Computed values

reaction of HfCl₄ with SiH₂Cl₂ to form Hf(SiHCl₂)Cl₃ and HCl in the gas phase by ωB97X-D3(BJ) → ΔS_rxn at 298 K and 1 bar 1.3 J/(mol K), vibrational zero-point term in ΔrH -6.8 kJ mol⁻¹
decomposition of surface-bound NHN to surface-bound N₂ and hydrogen adatom on Ru(101̄5) by rev-vdW-DF2 → breaking N-H bond distance at the TS 1.45 angstrom, magnitude of the TS imaginary frequency with the slab atoms held fixed 1192 cm^-1, net adsorbate charge at the transition state from Bader analysis -1.00 e, zero-point vibrational energy correction to the forward reaction barrier -0.18 eV
Si(100)-(2×1), with one NH2 and one H on each dimer, and every NH2 on the same side of the row, reaction N-H* + Si2Cl6 → N-Si(SiCl3)Cl2* + HCl (first ligand exchange; SiCl3 = trichlorosilyl), 1.18 nm² cell by transition-state theory on r2SCAN+rVV10 (remark: this method missed its lab check on barriers; the products lie above the transition state) → log10 of the barrier-crossing rate in s⁻¹ per vacant site from the gas phase at 100 °C and 1 Torr 3.5, log10 of the barrier-crossing rate in s⁻¹ per vacant site from the gas phase at 200 °C and 1 Torr 2.3, log10 of the barrier-crossing rate in s⁻¹ per vacant site from the gas phase at 300 °C and 1 Torr 1.5, log10 of the barrier-crossing rate in s⁻¹ per vacant site from the gas phase at 400 °C and 1 Torr 1.0, log10 surface reaction rate constant (s⁻¹, from the adsorbed state, 100 °C) 10.6, log10 surface reaction rate constant (s⁻¹, from the adsorbed state, 200 °C) 11.0
TiN by r²SCAN (remark: not checked against measurements) → Sharvin conductance per unit area through the (001) plane 1.13 ×10¹⁵ S/m², Sharvin conductance per unit area through the (110) plane 1.26 ×10¹⁵ S/m², Sharvin conductance per unit area through the (111) plane 1.32 ×10¹⁵ S/m², mean ballistic G/A, averaged over all planes 1.25 ×10¹⁵ S/m²
polar orthorhombic HfO₂ (space group 29) with cation-site Sr at 3.12% and compensating O vacancies on 1.56% of the O sublattice, single-domain (001) epitaxial film at +1% in-plane biaxial strain, single Hf₃₁SrO₆₃ SQS, 1 ∥ long axis, 3 ∥ polarization defined relative to the fluorite phase by r²SCAN (remark: not checked against measurements) → d33,eff of a clamped film along the film normal -4.40 pm/V
an isolated pair of neutral Be and Ga atoms, lowest electronic state found, spin-unrestricted by scalar-relativistic PBE0 (remark: unlike r2SCAN's) → net unpaired electron count at an internuclear distance of 1.8 Å 1
amorphous Ga-Zn-O with Ga:Zn = 2:1, Zn atom (bonded to 4 O; 3.40 Å from the defect) at interstitial H (charge -1; as a hydroxyl; nearest metals Ga at 2.5 Å, Ga at 2.5 Å, Zn at 2.9 Å, Ga at 3.0 Å and Ga at 3.2 Å) by LAK on r2SCAN geometries (remark: such values missed their lab check; a learned potential made the glass; metals trap two of the electrons, and in HSE06 such forms are almost never as stable as charge +1; includes a lasting rearrangement of the glass) → C_Q (e²qQ/h) of ⁶⁷Zn 26.5 MHz
Ni, copper substitutional by GGA-PBEsol (remark: the same calculation in RPBE missed its lab check) → elastic dipole P, with Pij = P δij (positive for expansion of the host) 1.2 eV
a free-standing (011) film of 8 cation layers cut from monoclinic (P21/c) HfO2, with 1 × (3 O replaced by 2 N) on each face per 37 Å² cell by r2SCAN+rVV10 (remark: not checked against measurements) → interlayer separation Δz between cation planes 1 and 2 (plane 1 at the surface, two-face average) 1.347 angstrom, interlayer separation Δz between cation planes 2 and 3 (plane 1 at the surface, two-face average) 2.176 angstrom, interlayer separation Δz between cation planes 3 and 4 (plane 1 at the surface, two-face average) 1.524 angstrom, interlayer separation Δz between cation planes 4 and 5 (plane 1 at the surface, two-face average) 2.148 angstrom
gas-phase reaction CH3C(CH2)NH2 → CH3CCH + NH3 by rev-vdW-DF2//PBE0-D3(BJ) (remark: not checked against measurements) → ΔrH(298 K) 141.9 kJ mol⁻¹
the fourth intermediate in the aqueous cleavage of the Si-O bond of Si(OSi(OH)3)F2-OSi(OH)3 (a cluster model of SiO2) by F⁻, 3 further explicit waters, etchant at 1 mol/L, associative path; at this point: adduct by B3LYP-D4/C-PCM → silicon–oxygen separation along the bond to the leaving group 1.741 angstrom
wurtzite-structure (B4) CoO(0001) with 5.7 bridging OH per nm², standing in for the native oxide of cobalt, tetrakis(dimethylamido)hafnium adsorbed on a full inhibitor layer of acetylacetone (enol) (bound by Hacac + OH* → C5H7O2* + H2O; 2.8 per nm²), less one molecule per cell,, cell footprint 1.40 nm² by r2SCAN+rVV10 (remark: it binds more strongly between the inhibitors) → net charge of the adsorbed molecule by Bader charge analysis 0.01 e